DFT results

crystal	symmetry	system	theory	remark	surface energy [J/m²]
FePt₃Ga (0 1 0) surface	C2/c	film 21.7 angstroms in thickness	HSE06 hybrid DFT	doubtful: it includes the strain energy of another functional's geometry	1.9
ZrTiNb₂N₄ (112̄0) surface	P3m1	film 4.5 angstroms in thickness	HSE06 hybrid DFT	doubtful: it includes the strain energy of another functional's geometry	2.6
KLiZnTe₂ (1 0 0) surface	I4̄m2	film 17.3 angstroms in thickness	vdW-DF3-opt2	doubtful: it includes the strain energy of another functional's geometry	0.5
MgTaRu₂ (1 1 0) surface	Fm3̄m	film 8.8 angstroms in thickness	DFT-LDA	doubtful: it includes the strain energy of another functional's geometry	2.6